Computed values

Formula; Symmetry; Theory; Result
NaMn2VF8; Cmmm, #65; r2SCAN + spin-orbit coupling; "magnetic anisotropy constant 0.23 MJ/m³; magnetic anisotropy energy 0.076 meV per magnetic atom"
Hf4CoNi; I422, #97; r2SCAN + spin-orbit coupling; "magnetic anisotropy constant -1.77 MJ/m³; magnetic anisotropy energy -1.2 meV per magnetic atom; spin magnetisation 0.12 T"